compound; case; functional; remark; orders of magnitude in uptake-rate ratio, oxidized Mo over SiO2, at 150 °C; orders of magnitude in uptake-rate ratio, oxidized Mo over SiO2, at 250 °C; orders of magnitude in uptake-rate ratio, oxidized Mo over SiO2, at 350 °C
native molybdenum oxide, modeled as amorphous MoO3 with 4.1 OH groups per nm², compared with amorphous SiO2 with 4.1 OH groups per nm²; "initial uptake of HfCl4 after the inhibitor butylphosphonic acid (100 Pa; a full layer wherever it stays), precursor supplied at 10 Pa"; transition-state theory on optB88-vdW//r2SCAN+rVV10 (no better than guessing on published processes); "r2SCAN+rVV10 missed its lab check on sticking probabilities; first steps on ideal surfaces, not a film's selectivity; one patch of a glass that a learned potential made; the slab has a lower form; this approach missed its lab check on selectivity; uptake on SiO2 may be too high; uptake on oxidised Mo is rough"; 0.0; 0.0; 0.0